DFT results

crystal, symmetry, case, method, remark, result
InZnVF6, P312, -, PET-OMat-S (machine-learned potential), -, shear modulus (Hill average) 12.09 GPa; Young's modulus (Hill average) 32.30 GPa; elastic constant C11 67.38 GPa; elastic constant C12 39.68 GPa; elastic constant C13 20.04 GPa; elastic constant C33 32.95 GPa
Mn2Rh3Ge, "P-3m1, No. 164", -, hybrid DFT (HSE06), -, density of states within about 0.2 eV of the Fermi level 0.163 states/eV per atom; spin polarisation near the Fermi level 6.13 %; largest spin moment on one atom 4.175 μB
La2YPt2, "P4/mbm, No. 127", "neutral Vac_Pt, 30-atom cell, chemical potentials of the pure elements", DFT (r2SCAN), -, defect formation energy 2.79 eV
Ba4Sr4Ca5, "P-1, No. 2", "neutral Sr_Ca (next to 4 Ba and 8 Ca), simulation box of 26 atoms", DFT (r2SCAN), -, density of states within about 0.4 eV of the Fermi level 1.399 states/eV per atom
HfZrB4, P6/mmm, "(11-20) surface, 9.4 Å film", DFT (r2SCAN), -, work function 4.10 eV
TiAu2, "I4/mmm, No. 139", "Sn_Ti, x_Sn = 20%", DFT-PBEsol, -, density of states within about 0.4 eV of the Fermi level 0.720 states/eV per atom; net spin moment of the cell 0.000 μB; largest spin moment on one atom 0.000 μB; spin polarisation near the Fermi level 2.45 %
Y6ScGaN8, "P2/m, No. 10", "neutral Li_i, 32-atom cell, chemical potentials of the pure elements", mBEEF, doubtful: it includes the strain energy of another functional's geometry, defect formation energy 0.38 eV
Bi3SbS2Te4, "Pm, No. 6", "Ge_Sb, substitution level 1/4", r2SCAN+D3(BJ), -, lattice constant a 7.257 Å; lattice constant b 4.283 Å; lattice constant c 10.36 Å; mean distance from the doped site to its 6 nearest neighbours 3.060 Å; change in volume per atom -0.745 %